Simulation summary

| Formula | Case | Theory | Result |
|---|---|---|---|
| gaseous Ge(O)Me⁻ | singlet, anion of: methyloxogermanium | ωB97X-D3(BJ) | zero-point vibrational energy 0.998 eV; lowest harmonic wavenumber ν̃_min 49 cm^-1; highest harmonic vibrational frequency 3110 cm^-1 |
| gaseous Sn(vinyl)3 | name: trivinyltin | ωB97X-D3(BJ) | zero-point vibrational energy 3.425 eV |
| gaseous MoCl5(NHtBu)⁻ | doublet, in loosely held pieces, anion of: (tert-butylamido)pentachloromolybdenum | ωB97X-D3(BJ) | zero-point vibrational energy 3.841 eV |
| gaseous Ru(CO)3(tBu-dad) | name: tricarbonyl(1,4-di-tert-butyl-1,4-diazabutadiene)ruthenium | ωB97X-D3(BJ) | zero-point vibrational energy 8.680 eV |
| gaseous Nb(SH) | name: (sulfanyl)niobium | ωB97X-D3(BJ) | zero-point vibrational energy 0.224 eV |
| gaseous GaH2F | name: fluorodihydridogallium | ωB97X-D3(BJ) | zero-point vibrational energy 0.416 eV |
| gaseous SiCpF2⁺ | singlet, rearranged, cation of: (cyclopentadienyl)difluorosilicon | ωB97X-D3(BJ) | zero-point vibrational energy 2.485 eV |
| gaseous AuMe(NH3) | name: ammine(methyl)gold | ωB97X-D3(BJ) | zero-point vibrational energy 2.036 eV |
| gaseous Mo(OH)3⁻ | triplet, anion of: trihydroxomolybdenum | ωB97X-D3(BJ) | zero-point vibrational energy 1.057 eV; lowest harmonic wavenumber ν̃_min 170 cm^-1; highest harmonic vibrational frequency 3770 cm^-1 |
| gaseous IrO2F | name: fluorodioxoiridium | ωB97X-D3(BJ) | zero-point vibrational energy 0.205 eV |
| gaseous nacnac⁺ | singlet, rearranged, cation of: the neutral radical of the N,N'-dimethyl-2,4-pentanediiminato ligand | ωB97X-D3(BJ) | zero-point vibrational energy 5.369 eV |
| gaseous Ta(OMe)4 | name: tetramethoxotantalum | ωB97X-D3(BJ) | zero-point vibrational energy 4.551 eV |